roterbärite (CuPdBiSe3), (010) surface, d_slab = 7.9 Å; HSE; calculated band gap: 0.93 eV
TiMo (Pmmn); WC (remark: doubtful: it includes the strain energy of another functional's geometry); energy of formation: -0.10 eV per atom
InAl3P3Sb (R3m), (11-20) surface, d_slab = 4.1 Å; r2SCAN+D3(BJ); calculated band gap: 2.25 eV
Ta5W2 (R-3m); r2SCAN+rVV10; volume: 17.2 Å³ per atom